DFT results

crystal & symmetry & system & functional & remark & surface energy [J/m²] \\
\hline
La2H5 & I41/amd & (110) surface, 9.7 Å film & PET-OMat-S (machine-learned potential) & - & 0.7 \\
(100) Rh$_5$Cu surface & C2/m & 11.9 Å slab & HSE06 & doubtful: it includes the strain energy of another functional's geometry & 2.4 \\
(010) Sr$_2$Au$_3$Ag surface & Cm & 7.1 Å slab & MACE-MPA-0 (machine-learned potential) & - & 0.6 \\
(11$\bar{2}$0) Mg$_2$Pd$_4$In$_3$ surface & P$\bar{3}$m1 & 9.1 Å slab & HSE06 & doubtful: it includes the strain energy of another functional's geometry & 0.9 \\